{"formula": "TaNiGa", "case": "(110) thin film, with a thickness of about 12 Å", "xc": "HISS+SOC", "DOS within ~0.2 eV of EF [states/eV per atom]": 0.396}
{"formula": "MgYCu2", "sg": "Fm-3m, cubic", "case": "(110) slab, 9.3 Å slab", "xc": "r²SCAN+D3(BJ)+SOC", "DOS within ~0.2 eV of EF [states/eV per atom]": 0.710}
{"formula": "Ti4CuGaN2", "sg": "P-6m2, hexagonal", "case": "(11-20) slab, 5.9 Å slab", "xc": "HSE06", "DOS within ~0.2 eV of EF [states/eV per atom]": 0.426}
{"formula": "AgZn4", "sg": "Immm, orthorhombic", "xc": "r2SCAN", "DOS within ~0.2 eV of EF [states/eV per atom]": 0.234}
{"formula": "SrN", "sg": "C2/m", "case": "(001) surface, 19.9 Å film", "xc": "optB88-vdW", "DOS within ~0.2 eV of EF [states/eV per atom]": 0.588}
{"formula": "Ti2MoCu", "sg": "P4/mmm, tetragonal", "case": "(110) slab, 4.5 Å slab", "xc": "PBEsol", "DOS within ~0.2 eV of EF [states/eV per atom]": 0.931}
{"formula": "Ti4Fe5Ga", "sg": "P4/mmm, tetragonal", "case": "(101) slab, 8.6 Å slab", "xc": "PBEsol", "DOS within ~0.2 eV of EF [states/eV per atom]": 0.640, "spin polarization P close to the Fermi level [%]": -14.02, "largest atomic spin magnetic moment [μ_B]": 2.605}
{"formula": "Hf2VC3", "sg": "I4/mmm, tetragonal", "xc": "HSE12s+SOC", "DOS within ~0.2 eV of EF [states/eV per atom]": 0.271}